hybrid DFT (HSE06) run on TiSi₂ (Cmcm), lattice parameters set to ZrSi₂ values finished: computed bandgap = 0.0 eV; vs expt.: unstrained TiSi2 (C49, Cmcm): band gap 0 eV (metallic, no gap)